Calculated properties

Crystal & Space group & Functional & Result \\
\hline
AlMgRbS$_3$ & #63 & DFT (r2SCAN) & electron density of states mass 0.63 m_e; effective density of conduction states at 300 K 1.3e+19 per cm³; distance to the next conduction band 0.04 eV; hole mass 1.1 m_e; hole density of states mass 2.5 m_e; effective density of valence states at 300 K 1e+20 per cm³ \\
Sc2Ir5InB2 & P4/mbm & DFT (r2SCAN) & plasma frequency 1.59 eV; rms Fermi velocity 3.08 ×10⁵ m/s; resistivity times mean free path 66.3 ×10⁻¹⁶ Ω m²; lowest plasma frequency 1.14 eV; highest plasma frequency 2.25 eV; resistivity times mean free path along best axis 38.7 ×10⁻¹⁶ Ω m² \\
Mo$_2$Nb$_2$Zr & #63 & DFT (r2SCAN) & elastic constant (C44) 75.1 GPa; elastic constant (C55) 12.7 GPa; elastic constant (C66) 41.6 GPa \\
Be$_2$AgKF$_6$ & #15 & DFT (r2SCAN) & energy above hull 7 meV/atom; cohesive energy 4.63 eV/atom; density 3.60 g/cm³ \\
ZrSe$_2$S & #11 & r2SCAN+rVV10 & volume 23 Å³ per atom \\
FrCu2Cl6 & C2/m & r2SCAN+rVV10 & largest spin moment within a sphere 0.29 μB \\
SrTeO3 & Pnma & DFT (r2SCAN) & electrons per atom (filled shells, Te 5s) 1.3; band centre from the valence band top (filled shells, Te 5s) -8.02 eV; electrons per atom (filled shells, Te 5p) 2.0; band centre from the valence band top (filled shells, Te 5p) -4.11 eV; electrons per atom (filled shells, O 2p) 5.1; band centre from the valence band top (filled shells, O 2p) -2.39 eV \\
RbBeCl3 & C2/m & r2SCAN+rVV10 & distance to the next valence band 0.00 eV \\
RhMgSi$_3$ & #44 & DFT (r2SCAN) & unscreened plasma energy of free electrons 4.26 eV; least unscreened plasma energy over polarisations 3.90 eV; lowest plasmon 18.40 eV; sunlight absorbed by an opaque piece 41 %; daylight through a 10 nm film 19 %; width of hyperbolic range 0.00 eV \\
GaNiFeV & #216 & DFT (r2SCAN) & largest spin moment within a sphere 2.10 μB \\
MgLa$_2$Si$_3$ & #69 & DFT (r2SCAN) & electrons per atom (filled shells, La 5d) 2.4; band centre from the Fermi level (filled shells, La 5d) -2.11 eV; electrons per atom (filled shells, La 4f) 0.1; band centre from the Fermi level (filled shells, La 4f) -1.78 eV; electrons per atom (filled shells, Si 3p) 3.0; band centre from the Fermi level (filled shells, Si 3p) -3.26 eV \\
CuW$_4$Ta$_5$ & #123 & DFT (r2SCAN) & field gradient Vzz (Cu) -1.27 ×10²¹ V/m²; field gradient's asymmetry (Cu) 0.00; quadrupole coupling size (Cu) 6.75 MHz; highest NQR line (Cu) 3.37 MHz \\